Formula	Space group	Theory	Plasma frequency [eV]	Rms Fermi velocity [×10⁵ m/s]	Resistivity times mean free path [×10⁻¹⁶ Ω m²]	Lowest plasma frequency [eV]	Highest plasma frequency [eV]	Resistivity times mean free path along best axis [×10⁻¹⁶ Ω m²]
Nd11Ni4In9	Cmmm	DFT-r2SCAN	2.32	2.95	30.8	1.55	3.25	15.9